First-principles data

* Ca2Zr3O8 (space group C2/m), Na interstitial: r2SCAN meta-GGA (remark: may include the filling of a band) binding energy Eb of one inserted Na atom -1.33 eV, voltage on addition of one Na atom -1.33 V